Computed values

trigonal Ir2Ni(0001) slab (P-3m1), 6.4 Å thick film by DFT-PBE => workfunction 5.56 eV
tetragonal LaSi2NbO8 (I-4m2) by DFT-PBEsol => mean atomic volume 11.8 A^3/atom
Pb, slab cut parallel to the (0001) plane, thickness: approx. 15 Å by DFT-PBE => DOS within ~0.2 eV of EF 0.659 states/eV per atom
trigonal K2NaCl3 (P-3m1), neutral interstitial H, relative to the pure elements, supercell of 24 atoms by DFT-PBE => energy of formation 2.39 eV